{"formula": "PbCdTe2", "sg": "I4/mcm, no. 140", "xc": "DFT (PBE)", "remark": "doubtful: the gap is so narrow that the bands may be inverted", "conduction-band effective mass [m₀]": 0.10}
{"formula": "CdMgTe2", "sg": "P3m1", "xc": "DFT (PBEsol)", "conduction-band effective mass [m₀]": 0.11}
{"formula": "β-Si3N4", "sg": "P63/m, no. 176", "case": "under biaxial strain of -1.5% in the (10-10) plane", "xc": "GFN1-xTB (tight binding)", "conduction-band effective mass [m₀]": 1.23, "measured": "Si3N4 (amorphous): electron mass = 0.5 m_e (film, approximate value)"}
{"formula": "cubic ZnSe", "case": "under biaxial strain of +3.6% in the (001) plane", "xc": "DFT (PBEsol)", "conduction-band effective mass [m₀]": 0.08, "measured": "unstrained ZnSe (cubic, F-43m): electron mass = 0.17 m_e"}
{"formula": "CuPt-type In0.5Ga0.5P", "xc": "DFT-LDA", "conduction-band effective mass [m₀]": 0.08, "measured": "In0.5Ga0.5P (partially ordered, R3m): electron mass = 0.08 m_e (film, from linear shift of interface free-electron to acceptor line in GaAs/In0.5Ga0.5P heterostructure, magneto-photoluminescence)"}
{"formula": "Cd6SeTe5", "sg": "P3m1", "xc": "optB88-vdW", "conduction-band effective mass [m₀]": 0.05}
{"formula": "ordered In0.75Al0.25P", "sg": "P-43m, no. 215", "xc": "r2SCAN+D3(BJ)-ATM", "conduction-band effective mass [m₀]": 0.15}
{"formula": "ordered SnS1.5Se0.5", "sg": "Cm, no. 8", "case": "under biaxial strain of -1.2% in the (100) plane", "xc": "BLYP+D3(BJ)", "remark": "doubtful", "conduction-band effective mass [m₀]": 0.32}
{"formula": "AuBr", "sg": "P42/ncm, no. 138", "case": "uniaxially strained by -2.25% along [100]", "xc": "PBE+D3(BJ)", "conduction-band effective mass [m₀]": 0.66}
{"formula": "Ge5Si", "sg": "Imm2, no. 44", "case": "(001) plane strained biaxially by +1.5%, remaining dimensions unchanged", "xc": "mBJ", "remark": "doubtful", "conduction-band effective mass [m₀]": 0.15}
{"formula": "ordered W0.75Mo0.25O3", "sg": "P4, no. 75", "xc": "r2SCAN meta-GGA", "conduction-band effective mass [m₀]": 0.28}
{"formula": "ordered W0.25Mo0.75Te2", "sg": "Pmm2, no. 25", "case": "uniaxially strained by +1% along [001]", "xc": "rev-vdW-DF2", "remark": "doubtful", "conduction-band effective mass [m₀]": 0.49}
{"formula": "BaSrTi2O6", "sg": "P4mm", "case": "-1.6% uniaxial strain along [110]", "xc": "DFT (PBEsol)", "conduction-band effective mass [m₀]": 0.57}
{"formula": "PbTi2SiO8", "sg": "P3m1, no. 156", "case": "at a pressure of 4 GPa", "xc": "DFT (PBEsol)", "conduction-band effective mass [m₀]": 0.86}
{"formula": "ordered Ge1.5Sn1.5N4", "sg": "Pm, no. 6", "xc": "optB88-vdW", "remark": "doubtful: the gap is so narrow that the bands may be inverted", "conduction-band effective mass [m₀]": 0.14}
{"formula": "CuAu-ordered GaP0.5As0.5", "xc": "DFT-LDA", "remark": "doubtful", "conduction-band effective mass [m₀]": 0.31}
{"formula": "GaAl5P6", "sg": "Cm", "xc": "DFT-LDA", "remark": "doubtful", "conduction-band effective mass [m₀]": 0.33}
{"formula": "WMo3S4Se4", "sg": "Cm, no. 8", "case": "uniaxially strained by +3% along [001]", "xc": "PBE+D3(BJ)", "conduction-band effective mass [m₀]": 0.63}
{"formula": "Cs3Tl2Cl5", "sg": "P4/mmm, no. 123", "xc": "DFT-LDA", "conduction-band effective mass [m₀]": 0.41}
{"formula": "Cu3In2GaO6", "sg": "P-3m1, no. 164", "xc": "PBEsol+U", "conduction-band effective mass [m₀]": 0.39}
{"formula": "La2GaInO6", "sg": "P4/mmm, no. 123", "xc": "DFT-LDA", "conduction-band effective mass [m₀]": 0.63}
{"formula": "La4N2Se3", "sg": "Pnnm, no. 58", "xc": "DFT (PBE)", "conduction-band effective mass [m₀]": 1.08}
{"formula": "ordered Hf0.75Ti0.25Se2", "case": "atomically thin sheet, in-plane uniaxial ε = +1%, ⊥ shortest lattice translation", "xc": "DFT (PBE)", "remark": "doubtful: the gap is so narrow that the bands may be inverted", "conduction-band effective mass [m₀]": 0.44}
{"formula": "trirutile-type MgTa2O6", "case": "uniaxially strained by -0.8% along [001]", "xc": "DFT (PBEsol)", "remark": "doubtful: the k-points may have missed a band edge, or a crossing of bands", "conduction-band effective mass [m₀]": 1.31}
{"formula": "HfZr2TiO8", "sg": "Pm, no. 6", "case": "uniaxially strained by +0.5% along [001]", "xc": "DFT (PBEsol)", "conduction-band effective mass [m₀]": 1.16}
{"formula": "Ba2InNbO6", "sg": "P4/mmm", "case": "-0.5% biaxial strain in the (001) plane", "xc": "vdW-DF2", "remark": "doubtful: the gap is so narrow that the bands may be inverted", "conduction-band effective mass [m₀]": 0.46}
{"formula": "Tl3AsSe3", "sg": "R3m, no. 160", "xc": "DFT (PBE)", "conduction-band effective mass [m₀]": 0.37}
{"formula": "double perovskite MgBa2TeO6", "xc": "r2SCAN meta-GGA", "conduction-band effective mass [m₀]": 0.37}
{"formula": "MgO", "sg": "Fm-3m", "case": "at 3 GPa", "xc": "r2SCAN meta-GGA", "conduction-band effective mass [m₀]": 0.37}
{"formula": "4H-ZnS", "sg": "P63mc, no. 186", "xc": "DFT-LDA", "conduction-band effective mass [m₀]": 0.17, "measured": "ZnS (phase not stated): electron mass = 0.28 m_e (300 K)"}
{"formula": "SrSnS2", "sg": "P21/c, no. 14", "xc": "r2SCAN meta-GGA", "conduction-band effective mass [m₀]": 0.37}
{"formula": "ordered Hf0.75Zr0.25O2", "sg": "P1, no. 1", "xc": "DFT (PBE)", "conduction-band effective mass [m₀]": 1.95}